Br$_{2}$Cl$_{4}$Cs$_{2}$Sn [I4/mmm] by HSE06+SOC (remark: doubtful) => calculated widest gap near the Fermi level 3.205 eV
Al$_{7}$GaP$_{8}$ [P3m1], point defect Al$_{Ga}^{0}$, 64-atom cell by vdW-DF-cx => calculated widest gap near the Fermi level 1.683 eV, calculated gap between filled and empty levels 1.683 eV